Computed values

- NiAl in Pm-3m, under a constant hydrostatic tension of 2 GPa, in tension along [111], other stresses relaxed, stress and strain counted from the hydrostatic state: r2SCAN (remark: past the first instability in r2SCAN) H(ε = 27.5%) − H(ε = 0) in tension 363.1 meV atom⁻¹, H(ε = 30%) − H(ε = 0) in tension 403.0 meV atom⁻¹
- gaseous MgCp2⁺, doublet, cation of: bis(cyclopentadienyl)magnesium: ωB97X-D3(BJ) zero-point energy correction 4.516 eV
- Al7N8Sc in Cm, #8, ruthenium atom occupying an aluminum lattice site, an ordered alloy, on the 2a site with 4 N neighbours at a mean 1.91 Å: HSE06 (remark: less sure for a partly filled d or f shell; the host's gap may be too narrow) charge-state transition level (+1/+2) referenced to the VBM 1.07 eV, charge-state transition level (+1/+2) under the CBM 4.31 eV, charge-state transition level (0/+1) referenced to the VBM 2.64 eV, charge-state transition level (0/+1) under the CBM 2.73 eV, charge-state transition level (-1/0) referenced to the VBM 3.39 eV, charge-state transition level (-1/0) under the CBM 1.99 eV
- amorphous In-Zn-O with In:Zn = 5:1, O atom (bonded to 3 In; 3.49 Å from the defect) at interstitial H (charge +1; as a hydroxyl; nearest metals In at 2.4 Å, Zn at 2.5 Å, In at 2.6 Å, Zn at 2.9 Å and In at 3.2 Å): r2SCAN (remark: such values missed their lab check; a learned potential made the glass) ¹⁷O quadrupole coupling C_Q (eQV_zz/h) 4.48 MHz, electric field gradient asymmetry parameter 0.08
- Al(CH3CH(CH2)CH3)3* + TiI4* → Al(CH3CH(CH2)CH3)3I* + TiI3* on the Al-terminated Al3Ti(110) surface: rev-vdW-DF2 (remark: this method missed its lab check) activation energy relative to the separately adsorbed reactants 0.26 eV
- Pt in place of one Si atom 0.6 Å below the Co/Si-terminated CoSi(100) surface: RPBE on rescaled rev-vdW-DF2 geometries (remark: the same calculation in rev-vdW-DF2 missed its lab check on pure metals) E_segr from a like site at 4.4 Å depth to this site (negative if exothermic) -0.67 eV
- dissociation of adsorbed SiCl3I into SiCl2I* and Cl* on Si-terminated C54 TiSi2(111): r2SCAN+rVV10//rev-vdW-DF2 (remark: the same calculation in rev-vdW-DF2 missed its lab check) transition-state energy relative to the adsorbed reactant 0.62 eV, saddle-point energy with respect to the gaseous reactant 0.15 eV
- ZnEt2 adsorbed on hydroxylated wurtzite ZnO(10-10), with 3.0 terminal OH, 3.0 bridging OH and 3.0 H2O per nm², coverage 0.75 per nm², intact: HSE06-D3//r2SCAN+rVV10 (remark: not checked against measurements) adsorption energy E_ads (negative = exothermic) -0.77 eV
- intermediate in the aqueous cleavage of the Sn-O bond of Sn(OH)3-OSi(OH)3 (a cluster model of a silicate of Sn) by HF, 3 further explicit waters, etchant at 1 mol/L, a path on which the metal first binds the new group; at this point: with the bond whole and a new group other than water on the metal: B3LYP-D4/C-PCM distance between the central Sn and the leaving O 2.280 angstrom, Sn–F distance to the incoming group 2.009 angstrom, angle subtended at the central atom by the added group and the leaving group 86 °
- gas-phase dissociative ionization e⁻ + MoMeCl4 → MoMeCl3 + Cl⁺ + 2 e⁻: r2SCAN-D4//ωB97X-D3(BJ) (remark: not checked against measurements) thermochemical threshold Eth(0 K) 15.34 eV
- Ge in Fd-3m, #227, Tl_Ge at the (111) intrinsic stacking fault, charge -1, relative to its site in the bulk: r2SCAN (VASP) (remark: not checked against measurements) site energy at 0.4 Å from the fault center (hexagonal stacking) -0.036 eV, site energy at 2.9 Å from the fault center (hexagonal stacking) -0.032 eV, E_seg (cubic stacking, 3.7 Å from the fault midplane) 0.007 eV, E_seg (cubic stacking, 10.3 Å from the fault midplane) -0.001 eV
- RuH2(PF3)4/SiH4 thermal ALD process for RuSi on Ru/Si-terminated RuSi(110) (CsCl structure), doses: 10 Pa for 2 s then 100 Pa for 10 s, with 5 s purges: a mean-field microkinetic model on optB88-vdW//rev-vdW-DF2 (worse than guessing on published processes) (remark: this model missed its lab check; growth from the precursor alone may be false; unlimited, CVD-like growth from an endless supply of gas, off the film's composition, with solid SiP favoured) net Ru gain per ALD cycle at a substrate temperature of 200 °C 1.4 atoms/nm², net Si gain per ALD cycle at a substrate temperature of 200 °C 2.2 atoms/nm²